First-principles data

Li2B2Se5 (Cmcm), gap: HSE06, wavelength: 589, thickness: 500; r2SCAN with independent particles and HSE06's gap, at 589 nm; real part of the refractive index at 589 nm (provided the direct gap exceeds the photon energy) 2.42; birefringence Δn at 589 nm for a photon energy below the direct gap 0.572